Computed values

NiAuBi₂ (P3̄m1), in the unit cell of NiAuSn₂ | PBEsol (remark: doubtful: differences from other cells or methods may come from unequal k-meshes, smearings or other settings; without LO-TO splitting) | highest Γ-point phonon frequency: 226 cm⁻¹
Y₂PdNiAl₄ (Amm2) | PBEsol (remark: without LO-TO splitting) | highest Γ-point phonon frequency: 373 cm⁻¹
ordered Sr₀.₅Ca₀.₅HfN₂ (P4mm) | r²SCAN+D3(BJ) (remark: without LO-TO splitting) | highest Γ-point phonon frequency: 763 cm⁻¹
WRu₃Si₄ (R3) | r²SCAN (remark: without LO-TO splitting) | highest Γ-point phonon frequency: 434 cm⁻¹